1. FeB-type YPt, (0 0 1)-oriented surface: r²SCAN+rVV10 work function 3.27 eV